- anatase hafnium dioxide: PBEsol energy per atom referenced to the Pca21 structure 19.60 meV per atom